Simulation summary

hybrid DFT (HSE06) gives H_O in Mg1 O2 Zn1 in Pmc2_1, No. 26 (an ordered alloy, on the 2a site with 2 Mg + 2 Zn neighbours at a mean 1.98 Å) a distance from the H atom to its nearest neighbour, Zn (charge +1) of 1.98 Å and a displacement of the H atom from the lattice site (charge +1) of 0.11 Å.
rev-vdW-DF2 gives the reaction dmap* → CH3N(CH3)CH2C(CH3)O* + H* on Al/Cu-terminated θ-CuAl2(101) (dmap: 1-dimethylamino-2-propoxide) (remark: not checked against measurements) a reaction energy (each species adsorbed separately) of 0.70 eV.
DFT (r2SCAN) predicts that beryllium selenide in F-43m, No. 216 (in tension along [110], other stresses relaxed) has a stiffness of the softest long-wavelength acoustic wave (at 20% tensile strain) of 0.3 GPa.
HSE06 ΔSCF on r²SCAN+rVV10 geometries gives a surface Hf atom (bonded to 3 O and 3 F, and to O of the adsorbate; 2.7 Å below the adsorbate-free surface's top heavy atom) beside intact adsorbed iPrOH on a-HfO2 with F coverage of 6.7 nm⁻² (coverage 0.84 per nm²) (remark: its lab check passed, but had no case like this; one small patch, and a learned potential made the glass; the surface is metastable, as it has a lower form; its calibration, in a metal, may not carry over; a bond of the surface opens; less sure for a transition metal in a compound) a core-level Hf 4f7/2 binding energy (from the vacuum level of the adsorbate-free surface, calibrated to one measured line) of 22.56 eV.
DFT (r2SCAN) gives V_In-N_O in bixbyite indium oxide in Ia-3, No. 206 (on the In site with 6 O neighbours at a mean 2.19 Å, net spin 1 μB at charge +3 and 0 μB at charge +2) (remark: it has rearranged away from the named sites; one charge is never the lowest (negative U); the same atoms are lower as another defect; one charge would lose its carrier to a band; the host also self-traps holes; such energies were too low in their lab check) a vertical photoionization energy (hole release from charge +3) of 0.33 eV.
HSE06 ΔSCF on r²SCAN+rVV10 geometries predicts that a Si atom (in C4H13N2Si; bonded to H and 2 N, and to O of the surface) of the adsorbed product of the step O-H* + SiH(NMe2)3 → O-SiH(NMe2)2* + HNMe2 on hydroxylated monoclinic ZrO2(-111) surface (4.5 bridging OH/nm²) (coverage 0.75 per nm²) (remark: its lab check passed, but had no case like this; the product may have lower forms) has a core-level Si 2p3/2 binding energy (from the vacuum level of the adsorbate-free surface, calibrated to one measured line) of 106.08 eV.
rev-vdW-DF2 predicts that NbCl5 adsorbed on the Si-terminated NbSi2(10-12) surface pre-covered by 16.9 Nb nm⁻² (1.53 nm² cell) (remark: the surface itself rearranges; the layer rearranges into a lower form than its reference; an adsorbed state may be short-lived; it may split as it lands; the layer is metastable) has a shortest bond from adsorbate Nb to surface Nb of 2.86 Å, a shortest bond from adsorbate Cl to surface Nb of 2.39 Å and a longest Nb-Cl bond length within the adsorbate of 2.66 Å.
r²SCAN ΔSCF on r²SCAN+rVV10 geometries predicts that a Br atom (bonded to 4 Ta of the surface) of reacted HBr (split into Br (on Ta) and H (on Ta)) on clean Ta(110) (coverage 0.81 per nm²) (remark: not checked against measurements; other products may be lower) has a core-level Br 3d5/2 binding-energy shift (relative to Br bonded to H in gaseous HBr, after adding the adsorbate-free surface's work function) of -2.37 eV, an initial-state part of the Br 3d5/2 shift (relative to Br bonded to H in gaseous HBr, after adding the adsorbate-free surface's work function) of 1.51 eV and a final-state (screening) part of the Br 3d5/2 shift (relative to Br bonded to H in gaseous HBr, after adding the adsorbate-free surface's work function) of -3.88 eV.
HSE06 (partly with r²SCAN force constants) + T-matrix and Boltzmann transport predicts that W_Si in silicon (charge -1, 1 unpaired electron, no free-carrier scattering, 1e20 defects/cm³) (remark: the same calculation in r2SCAN missed its lab check on dopants that give free carriers; leaves out scattering by the defect's spin or reorientation; from a small supercell, whose images affect the defect strongly; the force constants are rough) has a lattice thermal conductivity at 300 K (free paths limited by boundaries to 20 nm) of 12.7 W/(m K), a lattice thermal conductivity at 300 K (free paths limited by boundaries to 100 nm) of 22.9 W/(m K) and a lattice thermal conductivity at 300 K (free paths limited by boundaries to 1000 nm) of 32.2 W/(m K).
DFT (r2SCAN) gives interstitial Ti in BN in F-43m (neutral) an on-site force constant of Ti (softest direction) of 44.9 eV/Å², an on-site force constant of Ti (intermediate direction) of 44.9 eV/Å² and an on-site force constant of Ti (stiffest direction) of 88.4 eV/Å².
TASK on r²SCAN geometries predicts that Zn2SnO4 (P4122) with 3.12% of the Zn atoms replaced by Ti (7.7×10²⁰ cm⁻³) (periodic array of neutral dopants, site beside 6 O, at the undoped r2SCAN lattice, no spin-orbit coupling) (remark: not checked against measurements) has a mean energy of the third-lowest majority-spin Ti d level in the conduction band (above the valence band edge) of 6.25 eV, a bottom of the third-lowest majority-spin Ti d level in the conduction band (above the valence band edge) of 5.84 eV, a top of the third-lowest majority-spin Ti d level in the conduction band (above the valence band edge) of 6.57 eV, a filling of the third-lowest majority-spin Ti d level in the conduction band of 0.0 % and a share on Ti of the third-lowest majority-spin Ti d level in the conduction band of 35 %.
r²SCAN on r²SCAN+rVV10 geometries gives the reaction Si-O + H2S → Si-SH + H-O of one molecule with one Si-O bond in non-crystalline silicon oxycarbide containing 9 atom % C but no H (simulation cell Si42C10O64) (at one 1.67 Å bond picked for a low transition state and for a low product, with the attacked Si bonded to 4 O, and the leaving O to 2 Si at an angle of 133° to the bond) (remark: not checked against measurements; the glass is a bond-switching model) an energy of the molecule beside the bond before it reacts (relative to the free gas and the empty glass) of -0.21 eV.